Simulation summary

At the DFT (r2SCAN) level, AlNb3O6 (P1) shows a theoretical least direct gap of 0.61 eV.
At the DFT (r2SCAN) level, La2NiN2 (I4/mmm) shows a bulk modulus of 118 GPa.
At the r2SCAN+rVV10 level, TlGaSe<sub>2</sub> (No. 92) shows an energy given off on taking up O2 of 4.55 eV per molecule and a mass that the first step takes up as O2 of 5.6 %.
At the r2SCANh level, AgSbTeO<sub>6</sub> (No. 163) shows a net magnetic moment of 0.00 μB per atom.